Compound	Symmetry	Method	Remark	Result	experiment
VMoSe3S	P3m1	PBE+D3(BJ)	-	ρ 6.117 g cm⁻³; average nearest-neighbor distance 2.458 Å; a 3.245 Å; c lattice constant 12.38 Å; avg. NN distance at the V site (6 neighbors) 2.468 Å	-
Na6O2ClBr	P4/mmm, no. 123	DFT-PBE	-	ρ 2.474 g cm⁻³; average nearest-neighbor distance 2.471 Å; a 4.575 Å; c lattice constant 9.150 Å; avg. NN distance at the Na site (2 neighbors) 2.287 Å	-
PtOS	P4/nmm	PBE+D3(BJ)	-	ρ 10.69 g cm⁻³; average nearest-neighbor distance 2.280 Å; a 3.594 Å; c lattice constant 5.848 Å; avg. NN distance at the Pt site (4 neighbors) 2.277 Å	-
PtCuAl3	P3m1	DFT-PBEsol	-	ρ 7.347 g cm⁻³; average nearest-neighbor distance 2.478 Å; a 4.198 Å; c lattice constant 5.029 Å; avg. NN distance at the Pt site (11 neighbors) 2.646 Å	-
CdIn2SnO6	P-6m2	DFT-r2SCAN	-	ρ 6.673 g cm⁻³; average nearest-neighbor distance 2.075 Å; a 3.569 Å; c lattice constant 12.56 Å; avg. NN distance at the Sn site (5 neighbors) 2.028 Å	-
AgNiF4	Cmmm	DFT-PBE	doubtful	ρ 4.953 g cm⁻³; lattice parameter b 7.278 Å; avg. NN distance at the Ag site (6 neighbors) 2.351 Å	-
AuCdIn8	C222	DFT-PBEsol	-	ρ 8.132 g cm⁻³; average nearest-neighbor distance 2.845 Å; a 6.572 Å; lattice parameter b 11.77 Å; c lattice constant 6.485 Å; avg. NN distance at the In site (4 neighbors) 2.957 Å	-
YInN2	P4/mmm, no. 123	DFT-PBEsol	-	ρ 7.107 g cm⁻³; average nearest-neighbor distance 2.383 Å; a 3.370 Å; c lattice constant 4.768 Å; avg. NN distance at the In site (6 neighbors) 2.383 Å	-
Tl2SbBi	P4/mmm, no. 123	PBE+D3(BJ)	-	ρ 10.34 g cm⁻³; average nearest-neighbor distance 3.327 Å; a 4.706 Å; c lattice constant 5.363 Å; avg. NN distance at the Tl site (12 neighbors) 3.487 Å	-
Ag2CoSn	Pmm2, no. 25	DFT-PBE	-	ρ 9.335 g cm⁻³; average nearest-neighbor distance 2.714 Å; a 4.640 Å; lattice parameter b 5.885 Å; c lattice constant 5.126 Å; avg. NN distance at the Co site (12 neighbors) 2.911 Å	-
Pb2ZrNbO6	P4/mmm, no. 123	DFT-PBEsol	-	ρ 8.418 g cm⁻³; average nearest-neighbor distance 2.198 Å; a 4.091 Å; c lattice constant 8.188 Å; avg. NN distance at the Zr site (6 neighbors) 2.064 Å	-
MgY2NiAu	Cmmm, no. 65	DFT-PBEsol	-	ρ 7.170 g cm⁻³; average nearest-neighbor distance 2.799 Å; a 10.56 Å; lattice parameter b 11.12 Å; c lattice constant 3.613 Å; avg. NN distance at the Au site (9 neighbors) 2.989 Å	-
KInSe2	I-42d, no. 122	DFT-PBEsol	-	ρ 4.079 g cm⁻³; average nearest-neighbor distance 2.746 Å; a 7.505 Å; c lattice constant 9.016 Å; avg. NN distance at the K site (4 neighbors) 3.235 Å	-
PbSnSe2	R3m, no. 160	rev-vdW-DF2	-	ρ 5.968 g cm⁻³; average nearest-neighbor distance 2.826 Å; a 4.072 Å; c lattice constant 28.12 Å; avg. NN distance at the Sn site (4 neighbors) 2.959 Å	-
Sr2MnFeO6	P4/mmm	DFT-PBE	-	ρ 5.555 g cm⁻³; average nearest-neighbor distance 2.081 Å; a 3.850 Å; c lattice constant 7.703 Å; avg. NN distance at the Fe site (6 neighbors) 1.922 Å	-
Y2InGaSe6	P-6m2	DFT-PBEsol	-	ρ 5.154 g cm⁻³; average nearest-neighbor distance 2.649 Å; a 4.413 Å; c lattice constant 15.98 Å; average first-shell bond length around the Se site 2.703 Å	-
Ag3Cu3Al2	Pm, no. 6	DFT (LDA)	-	ρ 8.608 g cm⁻³; average nearest-neighbor distance 2.572 Å; a 4.791 Å; lattice parameter b 4.306 Å; c lattice constant 5.318 Å; β (conventional cell) 92.55 deg	-
CuCoNi	I4mm, no. 107	DFT-PBEsol	-	ρ 9.367 g cm⁻³; average nearest-neighbor distance 2.426 Å; a 2.464 Å; avg. NN distance at the Cu site (12 neighbors) 2.498 Å	-
MnPd	R-3m, no. 166	DFT-PBEsol	not the ground state	ρ 9.296 g cm⁻³; average nearest-neighbor distance 2.662 Å; a 2.808 Å; c lattice constant 12.67 Å; closest interatomic contact involving palladium 2.662 Å	-
YAgSe2	P212121, no. 19	DFT-r2SCAN	-	ρ 5.909 g cm⁻³; average nearest-neighbor distance 2.750 Å; a 4.246 Å; lattice parameter b 6.816 Å; c lattice constant 13.78 Å; avg. NN distance at the Y site (6 neighbors) 2.873 Å	density = 5.79 g/cm³ (orthorhombic, AgErSe2 type, X-ray density)
Ca2NiWO6	Fm-3m, no. 225	DFT-PBEsol	-	ρ 6.011 g cm⁻³; average nearest-neighbor distance 2.077 Å; a 7.734 Å; avg. NN distance at the Ca site (12 neighbors) 2.735 Å	-
HfTiGa4	Pmmm, no. 47	DFT-PBE	-	ρ 8.141 g cm⁻³; average nearest-neighbor distance 2.649 Å; a 2.933 Å; lattice parameter b 4.084 Å; c lattice constant 8.605 Å; avg. NN distance at the Ti site (14 neighbors) 2.958 Å	-
K2SnF6	P-3m1, no. 164	DFT-PBEsol	-	ρ 3.718 g cm⁻³; average nearest-neighbor distance 2.160 Å; a 5.883 Å; c lattice constant 4.632 Å; avg. NN distance at the K site (12 neighbors) 2.925 Å	-
B6N5Sb	R32	rev-vdW-DF2	-	ρ 3.089 g cm⁻³; average nearest-neighbor distance 1.548 Å; a 4.740 Å; c lattice constant 21.28 Å; avg. NN distance at the Sb site (3 neighbors) 1.966 Å	-